Compound	Space group	System	Method	Result
Al2O6Te	P-31m	-	PBEsol	lowest ω_opt(Γ) (< 0 if imaginary) 254.8 cm⁻¹
Cl4FK2V	P4/mmm	-	r2SCAN	lattice parameter along the a axis 7.241 Å; length of lattice vector c 3.893 Å; density 2.359 g/cm³; nearest-neighbor distance averaged over all atoms 2.485 Å
Cs2F6LiRh	Fm-3m	using the Rb2LiRhF6 cell parameters	PBEsol	absorption edge at α = 10 μm⁻¹ 5.290 eV; R(589 nm) 9.313 %; refractive index n (λ = 589 nm) 1.877; extinction coefficient at 589 nm 0.042; refractive index n (λ = 193 nm) 2.397; extinction coefficient at 193 nm 1.459
PbS6Sr5	P-31m	-	GAM	electron band mass 1.16 mₑ
Ta2V3W	R-3m	-	HSE06	lowest ω_opt(Γ) (< 0 if imaginary) 142.8 cm⁻¹
NaHgS	C2/m	-	r2SCAN	lowest ω_opt(Γ) (< 0 if imaginary) 49.42 cm⁻¹
La3Mn2N3P2	I4/mmm	-	HISS	electronic DOS in a window of about ±0.2 eV centered on the Fermi energy 0.078 states/eV per atom; DOS spin polarization near EF -25.89 %; largest atomic spin magnetic moment 2.420 μ_B
La4Pt2Pd2As3P	Cm	Imm2 order	HSE06	computed bandgap energy 0.0 eV
AlO6Sc3	R3	-	SevenNet-l3i5 (machine-learned potential)	lowest ω_opt(Γ) (< 0 if imaginary) 198.9 cm⁻¹
Co3Ni4Pd	C2/m	+2% (100) biaxial strain, out-of-plane dimension fixed	r2SCAN	electronic DOS in a window of about ±0.2 eV centered on the Fermi energy 0.941 states/eV per atom; DOS spin polarization near EF -71.57 %; largest atomic spin magnetic moment 1.986 μ_B
ordered CdSnAs0.5Sb1.5	C2	-1.5% (100) biaxial strain	SG4	energy difference ΔE with respect to the unstrained lattice 2.507 meV per atom; average in-plane stress (tensile positive) -0.787 GPa
AlGaSSeTe	P1	-1.5% (100) biaxial strain, out-of-plane dimension fixed	rSCAN	electron band mass 0.33 mₑ
Al3Cr	I4/mmm	-	PBEsol+SOC	computed bandgap energy 0.0 eV
Hg2O4S	P2/c	[010] axis strained uniaxially by -1.6%	HSE06@PBE	computed minimum direct band gap 4.069 eV
Cu2O3Sr	Pmmn	[001] axis strained uniaxially by -3%	PBEsol+DMFT	largest long-lived d-shell local moment in the paramagnetic state 0.794 μ_B; maximum instantaneous local moment of a d shell 0.920 μ_B
TiNiGe	P-62m	+1.6% biaxial strain in the (10-10) plane	PBEsol	electronic DOS in a window of about ±0.2 eV centered on the Fermi energy 0.703 states/eV per atom; energy difference ΔE with respect to the unstrained lattice 5.797 meV per atom; average in-plane stress (tensile positive) 4.291 GPa